Calculated properties

tetragonal Ca₄MgAg (No. 123), cadmium incorporated on the silver sublattice, 1 out of 4
functional: r²SCAN+rVV10
density of states within about 0.4 eV of the Fermi level: 0.851 states/eV per atom

orthorhombic Pt₃NiCu₄ (No. 38), neutral platinum vacancy (next to 5 Cu, 1 Ni and 6 Pt), relative to the pure elements, supercell of 32 atoms
functional: r2SCAN
formation energy: 1.34 eV